Computed values

ScPtAs [F-43m] | r2SCAN meta-GGA | shear modulus G 51 GPa | modulus of elasticity in tension 134 GPa
yttrium carbide (Y13C62) [P-1] | GGA-PBEsol | shear modulus G 73 GPa | modulus of elasticity in tension 181 GPa
Bi2Ni2Co6Sn11Te11 [P-1] | r2SCAN meta-GGA | shear modulus G 48 GPa | modulus of elasticity in tension 118 GPa
As7P [R3m] | r2SCAN+D4 | shear modulus G 25 GPa | modulus of elasticity in tension 62 GPa
TiMoTc [Cmmm] | r2SCAN meta-GGA | shear modulus G 96 GPa | modulus of elasticity in tension 253 GPa
Sc2MgCo2 [P4/mbm] | r2SCAN meta-GGA | shear modulus G 32 GPa | modulus of elasticity in tension 85 GPa
TlHf21Ge2C14Sb12 [R-3] | r2SCAN meta-GGA | shear modulus G 30 GPa | modulus of elasticity in tension 73 GPa
titanium vanadium gallium carbide (TiVGaC) [P63mc] | r2SCAN meta-GGA | shear modulus G 121 GPa | modulus of elasticity in tension 295 GPa
silver ruthenium oxide (AgRu2O4) [Pnma] | r2SCAN meta-GGA | shear modulus G 56 GPa | modulus of elasticity in tension 152 GPa
lanthanum silver aluminum boride (La11AgAl6B60) [P4/mmm] | GGA-PBEsol | shear modulus G 115 GPa | modulus of elasticity in tension 278 GPa
manganese iron arsenide (MnFe3As4) [Pm] | r2SCAN meta-GGA | shear modulus G 70 GPa | modulus of elasticity in tension 161 GPa
TeO3 [R-3c] | r2SCAN+rVV10 | shear modulus G 117 GPa | modulus of elasticity in tension 265 GPa
K2NaCrF6 [Fm-3m] | r2SCAN+U | shear modulus G 31 GPa | modulus of elasticity in tension 78 GPa
CsY2Te3 [P-3m1] | r2SCAN+rVV10 | shear modulus G 22 GPa | modulus of elasticity in tension 56 GPa
radium mercury selenide (Ra9Hg2Se9) [Cmcm] | r2SCAN+rVV10 | shear modulus G 19 GPa | modulus of elasticity in tension 48 GPa
Ir2TeS3 [Pnma] | r2SCAN+rVV10 | shear modulus G 64 GPa | modulus of elasticity in tension 164 GPa